DFT results

crystal & symmetry & method & remark & formation enthalpy [eV per atom] \\
\hline
TaMoW$_3$ & I4mm & r²SCAN+rVV10 & - & -0.08 \\
BaAgO$_2$ & Cmmm & SCAN & doubtful: it includes the strain energy of another functional's geometry & -1.54 \\
In$_2$LaNaI$_6$ & R3 & GGA-PBEsol & - & -1.17 \\
Hf$_4$ZrS$_9$Te & P3m1 & HSE06+D3(BJ) & - & -1.78 \\
Ag$_2$CuSbS$_4$ & I$\bar{4}$2m & MS-B86bl & - & -0.03 \\
RbLiZrF$_6$ & P312 & DFT-LDA & - & -3.84 \\
Li$_2$IrIn & F$\bar{4}$3m & BEEF-vdW & - & -0.27 \\
LiZrRhSi & F-43m & GGA-PBEsol & - & -0.83 \\
Mo$_2$Ga & I4/mmm & r²SCAN-L & - & -0.07 \\
LuPtGe$_3$ & I4mm & DFT-LDA & - & -0.48 \\
Ra$_2$SrS$_3$ & Immm & SOGGA11 & - & -1.83 \\
RbVCl$_3$ & P6$_3$/mmc & r2SCAN meta-GGA & not the ground state; doubtful: the run may have ended in a false, metastable or unconverged electronic or spin state & -1.91 \\
Li2In2SeS3 & C2 & GGA-PBEsol & - & -0.93 \\
Ta$_2$NbIrNi$_2$ & I4mm & HSE06 hybrid DFT & - & -0.26 \\
In$_2$TeS$_4$ & C2/m & vdW-DF2 & - & -0.43 \\
RbSnAs & R3m & PET-MAD-S 1.6 (machine-learned potential) & - & -0.49 \\